Q: What does r²SCAN molecular dynamics give for one impact of a neutral 25 eV Xe atom on bare Si(100), with buckled dimers (p(2×2)) (incident along the normal, on a line that passes 1.79 Å from Si at the top and 0.84 Å from Si 1.4 Å below the top, slab at 0 K) (remark: one trajectory, not a mean)?
A: The final kinetic energy of the remaining atoms after 802 fs is 4.09 eV, the ΔE_pot at end of run (802 fs) is 7.76 eV and the dissipated energy E_diss from damping that mimics the surrounding solid (end of run, 802 fs) is 11.23 eV.

Q: What does r²SCAN molecular dynamics give for one impact of a neutral 25 eV F atom on surface-fluorinated monoclinic HfO2(-111) (F areal density 18.3 nm⁻²) (0° incidence (along the normal), aimed 0.1 Å from the top Hf atom, passing an F 1.8 Å above the top at 0.54 Å and an Hf at the top at 0.10 Å, slab temperature 0 K) (remark: one trajectory, not a mean)?
A: The final kinetic energy of the remaining atoms after 226 fs is 6.57 eV, the ΔE_pot at end of run (226 fs) is 9.63 eV and the dissipated energy E_diss from damping that mimics the surrounding solid (end of run, 226 fs) is 3.27 eV.

Q: What does r²SCAN molecular dynamics give for one impact of a neutral 35 eV Ar atom on WSe2 (monolayer) (perpendicular incidence, impact site 0.1 Å from the centre of the largest hollow among the top atoms, path missing one top Se by 1.81 Å and another top Se by 1.94 Å, slab temperature 0 K) (remark: one trajectory, not a mean)?
A: The final kinetic energy of the remaining atoms after 384 fs is 9.56 eV, the ΔE_pot at end of run (384 fs) is 13.01 eV and the dissipated energy E_diss from damping that mimics the surrounding solid (end of run, 384 fs) is 2.07 eV.

Task: estimate the r²SCAN molecular dynamics result for one impact of a neutral 25 eV Ar atom on F-bearing amorphous SiO2, rearranged (incident along the normal, aimed at a point 0.1 Å from the highest atom, which is F, on a line that passes 0.10 Å from F 0.8 Å above the top and 1.02 Å from Si 0.4 Å below the top, slab at 0 K) (remark: the total energy wasn't well conserved; the slab is thin for this impact; one trajectory, not a mean; a learned potential made the glass).
Answer: final kinetic energy of the remaining atoms after 979 fs 1.34 eV, ΔE_pot at end of run (979 fs) 4.94 eV and dissipated energy E_diss from damping that mimics the surrounding solid (end of run, 979 fs) 19.44 eV